Simulation summary

Crystal  Case  Theory  Remark  Stable charge state q for all Fermi levels in the 4H-SiC gap [e]
Si dangling bond with three C neighbors and an added H atom near the polar 4H-SiC/SiO₂ interface in model 2  0.8 Å into the 4H-SiC from interface 1, the Si face, (0001), of 4H-SiC against SiO2  r2SCAN meta-GGA  one site in one model; shallow levels aren't counted; a lower structure may be missing  0.00